PBEsol run on CoNiCuAl2 [P3m1], Pt substituting for Cu, 1 in 6 finished: density of states N(E) averaged over approximately EF ± 0.4 eV = 0.632 states/eV per atom
r2SCAN+D3(BJ) run on Sn3ZrS6Se2 [#156], As_S (site 4 of 6), substituted fraction x = 1/18 finished: substitution energy = 2.17 eV
TASK run on Ba2CdAsBi [#36], (100) facet, film thickness 9.4 Å finished: E_vac − E_CBM = 1.78 eV
HSE06 run on BaPbHf2O6 [Amm2], Ga substituting for Pb, 1 in 4 finished: a-axis lattice constant = 8.256 angstrom, b-axis length = 5.847 angstrom, c-axis lattice parameter = 5.938 angstrom, avg. dopant–NN distance = 1.965 angstrom, relative change in volume per atom = -0.927 %